Compound & Symmetry & Case & Theory & Remark & Result \\
\hline
Au3VSe4 & P-43m & - & PET-MAD-S 1.6 (machine-learned potential) & - & lowest optical phonon at the zone centre (negative if imaginary) 20.94 cm⁻¹ \\
Pb₄CdSnSe₆ & P3̄m1 & - & GGA-PBEsol & - & volume 27.0 Å³/atom \\
SrCuAsF & P4/nmm & - & r²SCAN & - & lattice constant a 4.101 Å; lattice constant c 8.625 Å; density 5.612 g/cm³; mean distance to the nearest neighbour 2.456 Å \\
In₃Al₂N₂P₃ & R3m & +2.4% [11̄00] uniaxial strain, lateral dimensions fixed & r²SCAN & - & lowest optical phonon at the zone centre (negative if imaginary) 44.12 cm⁻¹ \\
NbMoGe₂Si₂ & Amm2 & - & r²SCAN & - & density of states within about 0.2 eV of the Fermi level 0.286 states/eV per atom \\
Ti₂TaCd & Fm3̄m & - & LDA (VWN) & - & density of states within about 0.2 eV of the Fermi level 1.183 states/eV per atom; mean Fermi velocity 2.555 10⁵ m/s \\
Sc3TaO7 & C2221 & - & PBEsol0 & - & volume 11.3 Å³/atom \\
Ca₂SbBr & P4/mmm & - & MACE-MPA-0 (machine-learned potential) & - & elastic constant C44 19.35 GPa; Poisson's ratio (Hill average) 0.243; longitudinal speed of sound in a polycrystal 4.181 km/s; transverse speed of sound in a polycrystal 2.438 km/s; elastic Debye temperature 255.9 K \\
cesium hexachloroantimonate (CsSbCl₆) & R3̄ & - & r²SCAN & - & static dielectric constant 5.7 \\
ordered InAs₀.₈Sb₀.₂ & R3m & - & vdW-DF-C09 & - & volume 30.1 Å³/atom \\
Sc₂PbSb & R3̄m & - & r²SCAN+rVV10 & - & volume 25.6 Å³/atom \\
ordered Cd₀.₂₅Hg₀.₅Zn₀.₂₅Te & P4̄m2 & - & GGA-PBEsol & - & volume 32.8 Å³/atom \\
NaSbSe₂ & R3̄m & - & r²SCAN50 & - & volume 25.2 Å³/atom \\
W₄NiGaC₂ & P6̄m2 & - & GGA-PBEsol & - & theoretical band gap 0.00 eV \\
Ta₄V₃ & P6/mmm & - & r²SCAN+SOC & - & volume 16.1 Å³/atom \\
Te₂SbAsI₂ & Pm & - & LDA & - & volume 33.1 Å³/atom \\
W3Fe & R-3m & - & HSE06 & - & density of states within about 0.4 eV of the Fermi level 0.425 states/eV per atom; largest spin moment on one atom 3.053 μB \\
AgTlSiSe₄ & I4̄ & - & MS1 & - & mean electron effective mass 0.19 m_e \\
PbCdSnSe₃ & P3m1 & - & MVS & - & hole mass (harmonic mean over directions) 0.399 m_e \\
Hg2SnGeAs4 & I-4 & - & GGA-PBEsol & doubtful; metallic, and in good metals electrons carry most of the heat; the lattice part leaves out scattering by electrons, so may be too high & mean lattice thermal conductivity at 300 K 1.364 W/(m K); lattice thermal conductivity along the c axis at 300 K 1.184 W/(m K); mean lattice thermal conductivity at 300 K with a single isotope of each element 1.369 W/(m K) \\
Ba₄N₂HBr & R3̄m & (0001)-plane biaxial strain: +1.5%, cell clamped out of plane & r²SCANh+SOC & - & theoretical smallest direct gap 2.015 eV \\
MgInZr₈Ag₂ & I4/mmm & - & HISS & - & volume 22.2 Å³/atom \\
orthorhombic lanthanum indate & - & -2.25% [100] uniaxial strain, lateral dimensions fixed & GGA-PBEsol & - & energy relative to the unstrained cell 5.446 meV/atom; uniaxial stress, positive in tension -5.645 GPa \\
GaB2N2P & I-4m2 & -1% biaxial strain in the (110) plane & GGA-PBEsol & - & volume 9.4 Å³/atom \\
ordered Cd₀.₂Zn₀.₈Se₀.₆Te₀.₄ & R3m & - & r²SCAN+rVV10 & - & formation energy -0.64 eV/atom \\
In₂Ge₂ScGaSe₆ & C2 & - & HSE06 & doubtful & theoretical band gap 0.37 eV \\
ordered PbS₀.₂₅Se₀.₇₅ & Pmmm & - & M05 & - & theoretical smallest direct gap 1.476 eV \\
LiTaIrIn & F4̄3m & - & r²SCAN & - & formation energy -0.51 eV/atom \\
CuInSiSe₄ & I4̄ & - & LDA & doubtful: it includes the strain energy of another functional's geometry & formation energy -0.39 eV/atom \\
ordered Ba₀.₅Sr₀.₅PtGe₃ & Amm2 & - & GGA-PBEsol & without LO-TO splitting & highest zone-center phonon frequency 239 cm-1 \\
TaZr₂Ge₆ & C222 & - & PET-OMat-S (machine-learned potential) & - & volume 17.7 Å³/atom \\
Rh₃NiGa₂ & Cmmm & - & r²SCAN & - & density of states within about 0.2 eV of the Fermi level 0.419 states/eV per atom; spin polarisation near the Fermi level -50.82 %; largest spin moment on one atom 1.067 μB \\